Task: estimate the GFN1-xTB (tight binding) result for Al3P2As (P3m1) (at a pressure of 1 GPa).
Answer: volume 21.2 Å³ per atom

Q: What does PET-OMat-S (machine-learned potential) give for Cs4AuH3 (Fmmm) (Fmm2 atomic arrangement)?
A: The volume is 38.4 Å³ per atom.

Q: What does r²SCAN+D3(BJ) give for ZrSn2PtSe8 (P2/m)?
A: The volume is 25.4 Å³ per atom.

Task: estimate the PET-OMAD-S (machine-learned potential) result for RbTlAg2Te2 (Pnnm) (P2/m ordering, 75% unlike pairs).
Answer: volume 30.9 Å³ per atom